First-principles data

rhombohedral CaNi₄O₈ (R3̄m, no. 166); r²SCAN; E_f: -1.39 eV per atom